DFT results

[DFT-HSE06] α-quartz SiO2 (P3221), C atom occupying an O lattice site neighboring a Mg atom occupying a Si lattice site (C_O–Mg_Si): E_bind for C_O (q = 0) + Mg_Si (q = -1) → (C_O-Mg_Si) (q = -1) (energy released on pairing) = 1.99 eV, E_bind for C_O (q = 0) + Mg_Si (q = -2) → (C_O-Mg_Si) (q = -2) (energy released on pairing) = -0.59 eV
[DFT-HSE06] monoclinic ZrO2, C atom occupying an O lattice site neighboring a Ca atom occupying a Zr lattice site (C_O–Ca_Zr) (remark: C_O(+6) may not be converged): E_bind for C_O (q = +6) + Ca_Zr (q = -2) → (C_O-Ca_Zr) (q = +4) (energy released on pairing) = 3.07 eV
[DFT-HSE06] monoclinic HfO2 (P21/c), Nb atom occupying a Hf lattice site neighboring a Hf monovacancy (Nb_Hf–V_Hf) (remark: Nb_Hf–v_Hf can rearrange into a lower defect; v_Hf(-4) may not be converged): E_bind for Nb_Hf (q = +1) + V_Hf (q = -4) → (Nb_Hf-V_Hf) (q = -3) (energy released on pairing) = 1.41 eV
[DFT-HSE06] β-Si3N4, P atom occupying a Si lattice site neighboring a Si monovacancy (P_Si–V_Si) (remark: the host may rearrange around P_Si–v_Si(+1); P_Si–v_Si can rearrange into a lower defect; v_Si can rearrange into a lower defect): E_bind for P_Si (q = +1) + V_Si (q = 0) → (P_Si-V_Si) (q = +1) (energy released on pairing) = 0.59 eV
[DFT-HSE06] α-Al2O3 (R-3c), La on Al's site next to interstitial Cu (remark: La_Al–Cu_i(+2) is lower with its parts further apart): E_bind for La_Al (q = 0) + Cu_i (q = +2) → (La_Al-Cu_i) (q = +2) (energy released on pairing) = 0.24 eV
[DFT-HSE06] 3C-SiC (F-43m), B atom occupying a C lattice site neighboring a N atom occupying a C lattice site (B_C–N_C): E_bind for B_C (q = 0) + N_C (q = +1) → (B_C-N_C) (q = +1) (energy released on pairing) = 0.12 eV, E_bind for B_C (q = -1) + N_C (q = +1) → (B_C-N_C) (q = 0) (energy released on pairing) = 0.50 eV